{"compound": "hexagonal gallium mononitride", "system": "As–Ca defect pair (As_N–Ca_Ga), charge 0, spin 1/2, about C3v symmetry, nucleus: As with 3 Ga at 2.28 Å and 1 Ca at 2.63 Å, part of the defect and with the most spin", "method": "HSE06 hybrid DFT", "remark": "the isotropic part lacks core polarization; in a test radical the isotropic part was over 25% off the all-electron value", "principal ⁷⁵As hyperfine value (smallest in size) [MHz]": -236, "principal ⁷⁵As hyperfine value (middle in size) [MHz]": -236, "principal ⁷⁵As hyperfine value (largest in size) [MHz]": 470}
{"compound": "zinc-blende GaAs", "space_group": "F-43m", "system": "B on Ga's site next to a vacancy of Ga, charge -1, spin 1, about Cs symmetry, nucleus: As with 4 Ga at 2.45 to 2.48 Å, 4.07 Å from the atom with the most spin, mean of 2 alike", "method": "HSE06 hybrid DFT", "remark": "the isotropic part lacks core polarization; in a test radical the isotropic part was over 25% off the all-electron value", "principal ⁷⁵As hyperfine value (smallest in size) [MHz]": -0.48, "principal ⁷⁵As hyperfine value (middle in size) [MHz]": -0.82, "principal ⁷⁵As hyperfine value (largest in size) [MHz]": 23.7}